At the r2SCAN level, the (10-10) facet of ScAu5 (space group P-62m, #189) (d_slab = 4.3 Å) shows a mean nearest-neighbour distance of 2.815 Å, a distance between the top and bottom atomic planes of the slab of 2.968 Å and a min. internuclear distance of 2.788 Å. At the PBEsol+DMFT level, a thin film exposing the (010) face of Sc3RhGaAl2Sn2 (film thickness ca. 12 Å, Miller–Bravais indices {10-10} in the underlying hexagonal lattice) shows a max. long-lived d moment (PM state) of 0.030 Bohr magnetons, a largest unscreened (instantaneous) d-shell local moment of 1.157 Bohr magnetons and a mass enhancement factor of 1.005. At the LDA level, a Cd-for-Sn substitution in antiperovskite Y3SnC (1 of 8 replaced) shows a DOS within ~0.4 eV of E_F of 0.397 states/eV per atom. According to BEEF-vdW, a neutral B interstitial in Sr2AuIn7 (space group P4mm) (30-atom cell) has a DOS within ~0.4 eV of E_F of 0.336 states/eV per atom.